Simulation summary

HfSiO4 (I41/amd), Fe on Hf's site, charge 0, spin 3, about C1 symmetry, nucleus: O with 1 Si at 1.62 Å, 1 Hf at 2.10 Å and 1 Fe at 2.12 Å, 2.12 Å from the atom with the most spin, mean of 2 alike | PBEsol on HSE06 geometries (remark: the ground state is unsure; not a gapped ground state in this method) | ¹⁷O Fermi contact term -8.06 MHz | anisotropic ¹⁷O hyperfine coupling constant b (A∥ = a + 2b) -3.13 MHz | oxygen-17 quadrupole coupling constant (QCC) 2.70 MHz | Voronoi atomic spin population ρ 0.122 electrons